Task: estimate the DFT-PBEsol result for the (11-20) surface of AlBNSb (space group R3m) (5.1 Å film).
Answer: work function Φ 4.41 eV